ordered Cs0.5K0.5C in Pnma, (0 1 0) slab, 8.8-Å-thick slab by HISS → calculated Eg^dir 3.833 eV